Calculated properties

compound & symmetry & functional & result \\
\hline
potassium mercury telluride K$_{2}$HgTe$_{2}$ & Ibam & DFT-r2SCAN & electronic part of the relative permittivity (ε$_{el}$) 5.25 \\
magnesium indium selenide (MgIn$_{2}$Se$_{4}$) & P$\bar{1}$ & DFT-r2SCAN & electronic part of the relative permittivity (ε$_{el}$) 6.01; frequency of the softest optical mode at the Brillouin-zone center 27 1/cm; highest phonon frequency at Γ with the non-analytical term correction 310 1/cm \\
calcium zinc arsenide CaZn$_{2}$As$_{2}$ & P$\bar{3}$m1 & DFT-r2SCAN & electronic part of the relative permittivity (ε$_{el}$) 10.83; frequency of the softest optical mode at the Brillouin-zone center 70 1/cm; highest phonon frequency at Γ with the non-analytical term correction 249 1/cm; mean infrared-active phonon frequency 179 1/cm \\
sodium gallate (NaGaO$_{2}$) & R$\bar{3}$m & DFT-r2SCAN & electronic part of the relative permittivity (ε$_{el}$) 3.30; min. optical phonon freq. 174 1/cm; highest phonon frequency at Γ with the non-analytical term correction 627 1/cm; polar coupling factor 1/ε(∞) − 1/ε(0) 0.206 \\
RuTe2 & Pa-3 & DFT-r2SCAN & electronic part of the relative permittivity (ε$_{el}$) 17.81; min. optical phonon freq. 105 1/cm; highest phonon frequency at Γ with the non-analytical term correction 260 1/cm; highest principal index of refraction 4.22; average Ru BEC -5.28 e \\
potassium nitrate (KNO$_{3}$) & P6$_{3}$mc & DFT-r2SCAN & electronic part of the relative permittivity (ε$_{el}$) 2.07; frequency of the softest optical mode at the Brillouin-zone center 72 1/cm; highest phonon frequency at Γ with the non-analytical term correction 1480 1/cm \\
SnGeTe$_{2}$ & R3m & DFT-r2SCAN & electronic part of the relative permittivity (ε$_{el}$) 40.03 \\
CsKCl2F2 & I4mm & DFT-r2SCAN & electronic part of the relative permittivity (ε$_{el}$) 2.50; frequency of the softest optical mode at the Brillouin-zone center 45 1/cm; highest phonon frequency at Γ with the non-analytical term correction 443 1/cm; lowest IR-active phonon frequency 74 1/cm; birefringence in the static limit 0.70 \\
PbGeS$_{3}$ & P2$_{1}$ & DFT-r2SCAN & electronic part of the relative permittivity (ε$_{el}$) 6.89 \\
V2O3(SO4)2 & P21/c & DFT-r2SCAN & electronic part of the relative permittivity (ε$_{el}$) 3.35; min. optical phonon freq. 62 1/cm; highest phonon frequency at Γ with the non-analytical term correction 1256 1/cm; polar coupling factor 1/ε(∞) − 1/ε(0) 0.198 \\
Pb5Bi2O4F8 & Imm2 & DFT-r2SCAN & electronic part of the relative permittivity (ε$_{el}$) 4.40 \\
BeTiO3 & Amm2 & DFT-r2SCAN & electronic part of the relative permittivity (ε$_{el}$) 3.66; frequency of the softest optical mode at the Brillouin-zone center 55 1/cm; highest phonon frequency at Γ with the non-analytical term correction 964 1/cm \\
LiBF4 & I-4 & DFT-r2SCAN & electronic part of the relative permittivity (ε$_{el}$) 1.55; frequency of the softest optical mode at the Brillouin-zone center 59 1/cm; highest phonon frequency at Γ with the non-analytical term correction 1151 1/cm; mean infrared-active phonon frequency 157 1/cm \\
thallium tetrafluoroaluminate (TlAlF$_{4}$) & Cmcm & DFT-HSE06 & electronic part of the relative permittivity (ε$_{el}$) 2.47; frequency of the softest optical mode at the Brillouin-zone center 32 1/cm; highest phonon frequency at Γ with the non-analytical term correction 756 1/cm \\
Na$_{2}$Be(N$_{3}$)N & Aea2 & DFT-r2SCAN & electronic part of the relative permittivity (ε$_{el}$) 3.17; min. optical phonon freq. 50 1/cm; highest phonon frequency at Γ with the non-analytical term correction 2170 1/cm; polar coupling factor 1/ε(∞) − 1/ε(0) 0.186 \\
sodium palladium selenide Na$_{2}$PdSe$_{2}$ & Cmc2$_{1}$ & DFT-r2SCAN & electronic part of the relative permittivity (ε$_{el}$) 7.28; frequency of the softest optical mode at the Brillouin-zone center 26 1/cm; highest phonon frequency at Γ with the non-analytical term correction 249 1/cm \\